DFT results

amorphous SiO$_{2}$ surface with an OH density of 4.1 nm⁻², tetrakis(dimethylamido)hafnium adsorbed on a full inhibitor layer of CF3COOH (bound by CF3COOH + OH* → C2O2F3* + H2O; 3.4 per nm²), less one molecule per cell,, slab cell with a surface area of 1.45 nm² by transition-state theory on HSE06-D3(BJ)//r2SCAN+rVV10 (remark: not checked against measurements; one patch of a glass that a learned potential made; the slab has a lower form; with estimated vibrations) => log10 of the rate constant of molecular desorption in s⁻¹ (150 °C) 12.3
bare Ru(0001), dichlorobis(cyclopentadienyl)hafnium adsorbed on a full inhibitor layer of (dimethylamino)trimethylsilane (bound by SiMe3(NMe2) → SiC5H14N* + ½ H2; 1.9 per nm²), 1.57 nm² cell by transition-state theory on optB88-vdW//r2SCAN+rVV10 (remark: not checked against measurements; with estimated vibrations) => log10 of the rate constant of molecular desorption in s⁻¹ (150 °C) 10.6, log10 of the rate constant of molecular desorption in s⁻¹ (250 °C) 11.9, log10 of the rate constant of molecular desorption in s⁻¹ (350 °C) 12.8
clean (110) facet of W, tetrakis(dimethylamido)hafnium adsorbed on a full inhibitor layer of isopropanol (bound by iPrOH → C3H7O* + ½ H2; 4.0 per nm²), less one molecule per cell,, slab cell with a surface area of 1.48 nm² by transition-state theory on r2SCAN+rVV10 (remark: not checked against measurements; with estimated vibrations) => log10 of the rate constant of molecular desorption in s⁻¹ (150 °C) 11.8
amorphous HfO$_{2}$ surface with an OH density of 6.7 nm⁻², HfI4 adsorbed on a full inhibitor layer of acetylacetone (enol) (bound by Hacac + OH* → C5H7O2* + H2O; 3.3 per nm²), slab cell with a surface area of 1.19 nm² by transition-state theory on optB88-vdW//r2SCAN+rVV10 (remark: not checked against measurements; one patch of a glass that a learned potential made; the adsorbed precursor has a lower state, perhaps behind a barrier; with estimated vibrations) => log10 of the rate constant of molecular desorption in s⁻¹ (150 °C) 10.3, log10 of the rate constant of molecular desorption in s⁻¹ (250 °C) 11.8, log10 of the rate constant of molecular desorption in s⁻¹ (350 °C) 12.7
amorphous Si$_{3}$N$_{4}$ with 4.3×10¹⁴ cm⁻² NH$_{2}$ and 4.3×10¹⁴ cm⁻² NH, (diisopropylamino)silane adsorbed, slab cell with a surface area of 1.16 nm² by transition-state theory on rev-vdW-DF2//r2SCAN+rVV10 (remark: not checked against measurements; one patch of a glass that a learned potential made; the slab has a lower form) => log10 of the rate constant of molecular desorption in s⁻¹ (150 °C) 12.0
silicon (100) surface, 2×1 dimer reconstruction, with one hydrogen atom on each dimer atom, HfI4 adsorbed, slab cell with a surface area of 1.18 nm² by transition-state theory on HSE06-D3(BJ)//r2SCAN+rVV10 (remark: not checked against measurements) => log10 of the rate constant of molecular desorption in s⁻¹ (150 °C) 8.7, log10 of the rate constant of molecular desorption in s⁻¹ (250 °C) 10.4, log10 of the rate constant of molecular desorption in s⁻¹ (350 °C) 11.5, log10 of the rate constant of molecular desorption in s⁻¹ (450 °C) 12.3
pristine (100) surface of TiN, bis(ethylcyclopentadienyl)ruthenium adsorbed on a full inhibitor layer of aniline (bound by aniline → C6H6N* + ½ H2; 4.5 per nm²), slab cell with a surface area of 1.78 nm² by transition-state theory on optB88-vdW//r2SCAN+rVV10 (remark: not checked against measurements; with estimated vibrations) => log10 of the rate constant of molecular desorption in s⁻¹ (150 °C) 11.1, log10 of the rate constant of molecular desorption in s⁻¹ (250 °C) 12.5
clean (111) facet of Cu, (cyclopentadienyl)tris(dimethylamido)hafnium adsorbed on a full inhibitor layer of diethyl sulfide (bound by Et2S → C4H9S* + ½ H2; 2.7 per nm²), slab cell with a surface area of 1.48 nm² by transition-state theory on rev-vdW-DF2//r2SCAN+rVV10 (remark: not checked against measurements; with estimated vibrations) => log10 of the rate constant of molecular desorption in s⁻¹ (150 °C) 12.7
amorphous Al$_{2}$O$_{3}$ surface with an OH density of 7.2 nm⁻², tricarbonyl(cycloheptatriene)molybdenum adsorbed on a full inhibitor layer of acetylacetone (enol) (bound by Hacac + OH* → C5H7O2* + H2O; 3.6 per nm²), slab cell with a surface area of 1.11 nm² by transition-state theory on rev-vdW-DF2//r2SCAN+rVV10 (remark: not checked against measurements; one patch of a glass that a learned potential made; the slab has a lower form; with estimated vibrations) => log10 of the rate constant of molecular desorption in s⁻¹ (150 °C) 12.1
clean (110) facet of Mo, bis(ethylbenzene)molybdenum adsorbed on a full inhibitor layer of acetylacetone (enol) (bound by Hacac → C5H7O2* + ½ H2; 3.3 per nm²), slab cell with a surface area of 1.54 nm² by transition-state theory on rev-vdW-DF2//r2SCAN+rVV10 (remark: not checked against measurements; with estimated vibrations) => log10 of the rate constant of molecular desorption in s⁻¹ (150 °C) 12.1